When intermetallic V₂MoCr (Fm3̄m) (ε = +1.5% along [110], all other strain components zero) is calculated with revTPSS, the average DOS within approximately ±0.2 eV of the Fermi level is 0.864 states/eV per atom and the average Fermi velocity is 4.994 10⁵ m/s. We ran OFR2 on WSi (P4/nmm) and found that its calculated band gap is 0.00 eV. When Zn₃Cd₂S₂Se₃ (Imm2) is calculated with r2SCAN meta-GGA, the distance from Se to its farthest first-shell neighbor is 2.629 Å. When intermetallic TiPt₂ (Cmcm) is calculated with DFT-LDA, the average DOS within approximately ±0.2 eV of the Fermi level is 0.867 states/eV per atom. When MgZnNa2F6 (Fm-3m) is calculated with PET-MAD-S 1.6 (machine-learned potential), the longitudinal sound velocity v_l (polycrystalline) is 6.300 km/s, the polycrystalline transverse sound velocity is 3.384 km/s and the elastic-constant Debye temperature T_D is 489.4 K. We ran HSE06+BSE on Ba2BiTaO6 (R-3) (+2% biaxial strain in the (10-10) plane) and found that its n at 589 nm including e–h interaction is 2.470. We ran HSE06 hybrid DFT on In5GaNP4As (R3) and found that its hole effective mass (harmonic mean over directions) is 0.195 m0 and its enthalpy of mixing ΔH_mix from the R3 end members In₆NP₄As and Ga₆NP₄As is -15.99 meV atom⁻¹. When Sn₂Cd₃S₃Se₂ (R3m) (P = 2 GPa) is calculated with r2SCAN meta-GGA, the cell volume per atom is 22.4 Å³/atom. When Cs2Li2SnO4 (C2/m) is calculated with r2SCAN meta-GGA, the calculated density is 5.658 g/cm^3, the mean NN distance is 2.198 Å, the a-axis lattice constant is 12.43 Å, the b lattice parameter is 3.416 Å, the length of lattice vector c is 6.745 Å and the lattice parameter β (conventional cell) is 108.6 degrees. We ran BLYP on Ba₃Hf₂SnO₉ (barium hafnium tin oxide) (P3̄m1) and found that its electron effective mass m* is 0.74 m0. When CuAgAl2O4 (P-6m2) (1 + 1 superlattice) is calculated with LAK, the electron effective mass m* is 0.81 m0. When GaIn₆P₄As₃ (R3m) is calculated with r2SCAN meta-GGA, the calculated smallest valence-to-conduction band gap at the same k-point is 0.444 eV.